Computed values

Formula & System & Functional & Remark & Hf 4f7/2 core-level shift with respect to the substrate line [eV] \\
\hline
hydroxylated m-HfO2(001) at a bridging OH coverage of 7.6 nm⁻² & surface Hf atom (bonded to 6 O, and to N of the adsorbate; 0.9 Å below the adsorbate-free surface's top heavy atom) beside the adsorbed product of the step O-H* + O-Hf(NMe2)3* → (O)2Hf(NMe2)2* + HNMe2 (earlier: Hf(NMe2)4 binds at O-H and loses NMe2 as HNMe2), 0.95 nm⁻² coverage & PBEsol ΔSCF on r2SCAN+rVV10 geometries & its lab check passed, but had no case like this; the product may have lower forms; less sure for a transition metal in a compound & -0.05 \\